Computed values

formula & symmetry & case & theory & remark & result \\
\hline
F1 La2 O4 Tl1 & C2/m & - & DFT-PBEsol & - & lowest optical phonon at the zone centre (negative if imaginary) 55.35 cm⁻¹; mean electronic relative permittivity 5.540; long-wavelength refractive index (mean over directions) 2.354 \\
Al1 Cu2 In1 O16 W4 & C2 & - & r2SCAN+D3(BJ)-ATM & - & hole mass (harmonic mean over directions) 2.667 m_e \\
Bi1 Cs1 F6 Zn1 & P312 & (10-10) in-plane biaxial strain of -1% & DFT-HSE06 & - & calculated band gap 5.9 eV \\
Be3 Mg2 S1 Te4 & R3m & - & DFT-PBEsol & - & hole mass (harmonic mean over directions) 0.423 m_e; shear modulus (Hill average) 18.60 GPa; Young's modulus (Hill average) 49.59 GPa; elastic constant C11 71.49 GPa; elastic constant C12 37.35 GPa \\
Ga3 Ge1 Rh4 & P4/mmm & - & DFT-PBEsol & - & volume 14 Å³ per atom \\
hafnium diantimonide & I4/mmm & - & DFT-PBEsol & - & resistivity from phonons at 300 K (in the basal plane) 13.49 μΩ cm; resistivity from phonons at 300 K (along c) 12.47 μΩ cm; electron-phonon coupling constant λ 0.463; electrons' mean free path at 300 K 9.714 nm \\
Ga1 La2 Si3 & Pmm2 & - & DFT-PBEsol & - & volume 21 Å³ per atom \\
Cu1 Ni2 Sn1 & I4/mmm & ε$_{biax}$ = +2% in the (001) plane, all other strains zero & DFT-r2SCAN & - & lowest optical phonon at the zone centre (negative if imaginary) 135.9 cm⁻¹ \\
Cs2 H4 Zn1 & I4/mmm & - & rev-vdW-DF2 & - & calculated band gap 1.6 eV \\
Cd1 Hf3 N4 & Pm-3m & - & DFT-r2SCAN & - & Poisson's ratio (Hill average) 0.250; longitudinal speed of sound in a polycrystal 6.152 km/s; transverse speed of sound in a polycrystal 3.553 km/s; elastic Debye temperature 514.6 K \\
Ga7 N1 P6 & I-4m2 & - & r2SCAN+rVV10 & - & formation energy -0.4 eV per atom \\
germanium carbide & P4$_2$/mnm & - & DFT-HSE06 & - & calculated smallest direct gap 3.234 eV \\
O1 Ti6 & P-31m & (11-20) in-plane biaxial strain of +1% & DFT-HSE06 & without LO-TO splitting & highest zone-center phonon frequency 502 cm⁻¹ \\
Sn2GeSi & P-4m2 & at 8 GPa & DFT-r2SCAN & - & change in volume -9.966 % \\
monoclinic copper germanium sulfide & - & ε$_{biax}$ = +1.5% in the (001) plane, all other strains zero & DFT-r2SCAN & - & energy relative to the unstrained cell 4.989 meV/atom; mean in-plane stress, positive in tension 2.814 GPa \\
Ag2 Ba1 Hf1 Se4 & I222 & - & PET-OMat-S+D3(BJ) (machine-learned potential) & - & bulk modulus 36 GPa \\
Ag1 N2 P1 & I-42d & - & DFT-HSE06 & - & calculated band gap 3.4 eV \\
Mg3 Se2 Te1 & Imm2 & - & DFT-r2SCAN & - & calculated smallest direct gap 2.756 eV \\
Hf1 Si1 Ti1 & P-62m & - & BLYP & - & volume 18 Å³ per atom \\
Se1 Te1 Zn2 & P3m1 & - & SG4 & - & elastic Debye temperature 236.1 K \\
Ca1 La2 N1 Pt1 & P4/mmm & - & DFT-HSE06 & - & density of states within about 0.2 eV of the Fermi level 0.711 states/eV per atom \\
InGeO3 & P-31m & - & DFT (LDA) & - & mean electronic relative permittivity 4.223; long-wavelength refractive index (mean over directions) 2.055 \\
Hf1 N3 Nb1 Zr1 & P-6m2 & - & DFT-PBEsol & - & density of states within about 0.4 eV of the Fermi level 0.359 states/eV per atom; shear modulus (Hill average) 166.2 GPa; Young's modulus (Hill average) 418.9 GPa; elastic constant C11 535.6 GPa; elastic constant C12 168.9 GPa; elastic constant C13 161.3 GPa \\
As2 Cs1 Mg4 P1 & P4/mmm & - & MACE-MPA-0 (machine-learned potential) & - & volume 27 Å³ per atom \\